AlGaAg2O4 in I-4
functional: MACE-MPA-0 (machine-learned potential)
remark: doubtful: the cell is unstable against strain in DFT
Voigt–Reuss–Hill shear modulus: 17.10 GPa
E_VRH: 48.39 GPa
stiffness matrix element C11: 116.7 GPa
stiffness matrix element C12: 100.3 GPa
stiffness matrix element C13: 80.29 GPa
stiffness matrix element C33: 103.7 GPa

Cu6Pt in R-3
functional: HSEsol
mean density of states in a window of roughly ±0.2 eV centred on EF: 0.225 states/eV per atom

Co2CaB2N in I4/mmm
functional: DFT-PBEsol
average volume per atom: 10 Å³/atom

(100)-oriented ZnPd7Sb2As2 surface in I4/mmm, 8.0 Å thick film
functional: DFT-HSE06
calculated Eg: 0.0 eV

SnZrBa2O6 in P4/mmm, neutral O vacancy (next to 2 Zr), pure-element reservoirs, 30-atom supercell
functional: MACE-MPA-0 (machine-learned potential)
energy of formation: 5.6 eV

Cu2Ni in P-3m1
functional: DFT-PBEsol
average volume per atom: 11 Å³/atom

(100)-oriented praseodymium tetraboride surface in P4/mbm, 3.6 Å thick film
functional: r2SCAN+SOC
net spin moment: 0.4 μ_B/atom

MnZrHfSi2 in C2/m
functional: PET-OMat-S (machine-learned potential)
E_form: -0.8 eV atom⁻¹

(11-20)-oriented AgIrLa2 surface in R-3m, 4.2 Å thick film
functional: DFT-r2SCAN
mean density of states in a window of roughly ±0.2 eV centred on EF: 0.665 states/eV per atom

VW3Cr4 in P4/mmm, (110) surface, 6.3 Å film
functional: DFT-r2SCAN
workfunction: 4.9 eV

(010)-oriented Cu2LiKCl4 surface in I222, 11.0 Å thick film
functional: DFT-PBEsol
CBM depth below vacuum: 3.0 eV

(010)-oriented GeSiN2O surface in Cc, 8.5 Å thick film
functional: MS1
remark: doubtful: it includes the strain energy of another functional's geometry
specific surface energy: 1.9 J/m^2

HfCaN2 in R-3m, C at the N position, substituted fraction x = 1/14
functional: DFT-r2SCAN
cell length a: 3.289 Å
unit-cell parameter c: 16.79 Å
⟨dNN⟩ (dopant site, 6-fold coordination): 2.383 Å
volumetric strain based on volume per atom: 0.838 %

MnBi2Te4 in P-1, neutral Mn vacancy (site 2 of 2), 28-atom cell
functional: PBEsol+DMFT
remark: not the ground state
maximum long-time d-shell magnetic moment in the paramagnetic phase: 4.734 μ_B
maximum short-time (τ = 0) d-shell moment: 4.764 μ_B

YScSb2, (001) film, about 8 Å thick ({110} on the underlying cubic axes)
functional: DFT-r2SCAN
mean density of states in a window of roughly ±0.2 eV centred on EF: 0.142 states/eV per atom

Rh3MnHf4 in P4/mmm
functional: DFT-r2SCAN
stiffness matrix element C33: 297.1 GPa
stiffness matrix element C44: 60.75 GPa
Poisson's ratio from the Hill-averaged bulk and shear moduli: 0.362
aggregate compressional wave velocity VP: 4.430 km s⁻¹
transverse sound velocity vt of the polycrystalline aggregate: 2.062 km s⁻¹
Debye temperature from elastic constants: 270.0 K

(10-11)-oriented μ-phase Ni7Ta6 surface, 8.2 Å thick film
functional: DFT-HSE06
mean density of states in a window of roughly ±0.2 eV centred on EF: 0.676 states/eV per atom

SnLaMg in P4/nmm, neutral La vacancy, supercell of 24 atoms
functional: DFT-r2SCAN
mean density of states in a window of roughly ±0.4 eV centred on EF: 0.592 states/eV per atom

NbLaBa2O6 in C2/m, In at the Nb position, substituted fraction x = 1/4
functional: optB88-vdW
remark: doubtful: the moment doesn't fit the electron count, so bands are partly filled on this k-mesh
calculated largest energy gap near the Fermi level: 2.685 eV
calculated energy gap between occupied and unoccupied states: 0.000 eV

(100)-oriented Sr3BaSb2O surface in I4mm, 12.4 Å thick film
functional: r2SCAN+D4
workfunction: 2.9 eV

Al5PdY in P4/mmm, Ag at the Pd position, substituted fraction x = 1/4
functional: DFT-r2SCAN
cell length a: 4.322 Å
unit-cell parameter c: 6.887 Å
⟨dNN⟩ (dopant site, 8-fold coordination): 2.611 Å
volumetric strain based on volume per atom: 0.958 %

(100)-oriented Ga3NPSb surface in Imm2, 7.3 Å thick film
functional: DFT-HSE06
remark: doubtful: it includes the strain energy of another functional's geometry
specific surface energy: 0.4 J/m^2

BiSc2Se in R3m
functional: DFT-PBEsol
calculated Eg: 0.0 eV

TiMgLi2O4 in I-4m2
functional: SOGGA
remark: doubtful
conduction-band effective mass: 0.73 m₀